Simulation summary

compound & space group & functional & result \\
\hline
Rh2AgSn4 & R-3m & DFT (r2SCAN) & mean Bader charge (Rh) -0.93 e; mean Bader charge (Ag) -0.20 e; mean Bader charge (Sn) 0.51 e \\
monoclinic Cu1 Li2 O7 P2 & C2/c & r2SCAN+U & mean Bader charge (Li) 0.91 e; mean Bader charge (Cu) 1.30 e; mean Bader charge (P) 3.88 e; mean Bader charge (O) -1.55 e \\
cubic Li3 N3 Np1 & Pm$\bar{3}$m & DFT (r2SCAN) & mean Bader charge (Li) 0.87 e; mean Bader charge (Np) 2.31 e; mean Bader charge (N) -1.64 e \\
Ni7Cu4Zn & P-1 & DFT (r2SCAN) & mean Bader charge (Ni) -0.05 e; mean Bader charge (Cu) 0.02 e; mean Bader charge (Zn) 0.29 e \\
Fe2Pd9Ag & P4/mmm & DFT (r2SCAN) & mean Bader charge (Fe) 0.86 e; mean Bader charge (Pd) -0.21 e; mean Bader charge (Ag) 0.13 e \\
Li4BiGaO6 & C2 & DFT (r2SCAN) & mean Bader charge (Li) 0.91 e; mean Bader charge (Bi) 2.56 e; mean Bader charge (Ga) 1.95 e; mean Bader charge (O) -1.35 e \\
triclinic C$_{14}$H$_{14}$Cl$_{2}$N$_{2}$O$_{4}$ & P$\bar{1}$ & r2SCAN+rVV10 & mean Bader charge (C) 0.43 e; mean Bader charge (H) 0.14 e; mean Bader charge (O) -1.21 e; mean Bader charge (N) -1.32 e; mean Bader charge (Cl) -0.26 e \\
monoclinic La4 Se2 Si1 Te1 & P2/m & r2SCAN+rVV10 & mean Bader charge (La) 1.56 e; mean Bader charge (Si) -1.94 e; mean Bader charge (Te) -1.38 e; mean Bader charge (Se) -1.46 e \\
Sc3ZrCu8 & P3m1 & DFT (r2SCAN) & mean Bader charge (Sc) 1.49 e; mean Bader charge (Zr) 1.33 e; mean Bader charge (Cu) -0.72 e \\
Ca8Rh3Pd2 & Cmmm & DFT (r2SCAN) & mean Bader charge (Ca) 1.24 e; mean Bader charge (Rh) -1.98 e; mean Bader charge (Pd) -2.01 e \\
rhombohedral Mg4 Pd5 Sb4 & R3m & DFT (r2SCAN) & mean Bader charge (Mg) 1.62 e; mean Bader charge (Pd) -1.08 e; mean Bader charge (Sb) -0.27 e \\
triclinic C$_{17}$H$_{17}$ClO$_{4}$ & P$\bar{1}$ & r2SCAN+rVV10 & mean Bader charge (C) 0.21 e; mean Bader charge (H) 0.09 e; mean Bader charge (O) -1.19 e; mean Bader charge (Cl) -0.27 e \\